When the (100) surface of ordered Ga$_{0.8}$Al$_{0.2}$As (Imm2, #44) (4.0 Å thick film) is calculated with PBEsol, the electron affinity is 3.71 eV.
We ran PBEsol on the (010) surface of CdHg4ZnSe6 (Cm) (6.4 Å film) and found that its E$_{vac}$ − E$_{VBM}$ is 5.45 eV.